Calculations on Cu solute in ZrN [Fm-3m, No. 225] (chemical-potential range limited by precipitation of the pure elements or by vacancies forming spontaneously, without other compounds as competing phases) with PBEsol on r²SCAN geometries (remark: the same calculation in r2SCAN missed its lab check) yield an activation energy for Zr-vacancy-mediated diffusion at equilibrium under Zr-rich conditions, referenced to the most stable site of 7.46 eV, an equilibrium activation energy for diffusion by the N vacancy mechanism, relative to its most stable site (Zr-rich limit) of 2.98 eV, an equilibrium activation energy for diffusion by the Zr vacancy mechanism, relative to its most stable site (N-rich limit) of 2.93 eV and an activation energy for N-vacancy-mediated diffusion at equilibrium under N-rich conditions, referenced to the most stable site of 10.34 eV.